Simulation summary

Crystal; Space group; Case; Functional; Remark; Result
CdHgSTe; P3m1; uniaxially strained by +1.5% along [11-20]; DFT-LDA; without LO-TO splitting; highest phonon wavenumber at q = 0 (without LO–TO splitting) 273 cm-1
Co2IrTa; P4/mmm; -; DFT (PBEsol); -; "elastic modulus C13 205.0 GPa; elastic modulus C33 443.9 GPa; elastic modulus C44 211.5 GPa; Voigt-Reuss-Hill Poisson ratio ν_VRH 0.264; polycrystalline longitudinal sound velocity 5.688 km s⁻¹; shear sound speed (polycrystalline) 3.219 km s⁻¹"